First-principles data

According to rev-vdW-DF2//r2SCAN+rVV10, the reaction Ru(chd)(CO)2* + H2 → Ru(chd)(CO)(H2)* + CO (with the co-reactant's H-H bond parted) on amorphous SiO2 with 4.1 OH per nm², carrying the product of Ru(chd)(CO)3 → Ru(chd)(CO)2* + CO (1.45 nm² cell) (remark: not checked against measurements; a higher saddle may lie on the way; one patch of a glass that a learned potential made; the precursor's own reaction is doubtful; the slab has a lower form) has an activation barrier (from the adsorbed state) of 1.42 eV, a transition-state energy (relative to the separated reactants) of 1.43 eV and a largest barrier from a minimum on the path itself of 1.62 eV. At the RPBE//r2SCAN+rVV10 level, the etch step (*Ge)2SiCl2 + Cl(g) → (*Ge)SiCl3 + *Ge• (Cl• breaking the Si-Ge back bond, from the Si side; once the site has reacted with 1 Cl2; Ge in place of two of the site's Si neighbours) on Si(100) 2×1 with both atoms of every dimer bearing one Cl (1.18 nm² cell) (remark: r2SCAN+rVV10 missed its lab check on barriers; includes the strain of a crowded layer; semilocal DFT tends to lower or remove radicals' barriers; the path was followed in a higher electronic state; the saddle may be that of another motion) shows an activation barrier (from the adsorbed state) of 0.20 eV and a reverse barrier of 2.10 eV.